Calculated properties

ωB97X-D3(BJ) predicts that the RC for the gas-phase protolysis MoOCl3 + CH3CH(CH3)OH → MoO(CH3CH(CH3)O)Cl2 + HCl (doublet) has a Mo-Cl bond length (bond that breaks during the reaction) of 2.32 Å, a Mayer bond order of the Mo–Cl bond broken in the reaction of 0.91, a H-O bond length (bond that breaks during the reaction) of 0.97 Å, a Mayer bond order of the H–O bond broken in the reaction of 0.92, a Mo-O internuclear distance for the bond formed in going from reactants to products of 2.16 Å and a MBO of the Mo–O bond that forms in the reaction of 0.33.
ωB97X-D3(BJ) gives the gas-phase conversion of MoCl2I3 to MoClI4 via protonolysis by HI with release of HCl a reacting Mo-Cl bond length in reactant 1 of 2.27 Å, a Mayer bond order in reactant 1 of the Mo–Cl bond involved in the reaction of 1.13, a Hirshfeld partial charge on the Mo atom of the first reactant of 0.47 e, a length of the reacting H–I bond in the second reactant of 1.61 Å and a Mayer bond order in reactant 2 of the H–I bond involved in the reaction of 0.99.
ωB97X-D3(BJ) gives the gas-phase conversion of MoO(CH3O)2Cl2 to MoO(CH3O)3Cl via protonolysis by CH3OH with release of HCl a reacting Mo-Cl bond length in reactant 1 of 2.32 Å, a Mayer bond order in reactant 1 of the Mo–Cl bond involved in the reaction of 0.93, a Hirshfeld partial charge on the Mo atom of the first reactant of 0.90 e, a length of the reacting H–O bond in the second reactant of 0.96 Å and a Mayer bond order in reactant 2 of the H–O bond involved in the reaction of 0.98.
ωB97X-D3(BJ) gives the transition state for the gas-phase protolysis reaction MoOCl3F + HF → MoOCl2F2 + HCl (singlet path) a breaking Mo–Cl bond length of 2.65 Å, an order of the breaking molybdenum-chlorine bond from Mayer analysis of 0.58, a breaking H–F bond length of 1.15 Å, an order of the breaking hydrogen-fluorine bond from Mayer analysis of 0.46, a Mo-F distance (forming bond) of 2.12 Å and a Mayer bond order between the bond-forming Mo and F atoms of 0.42.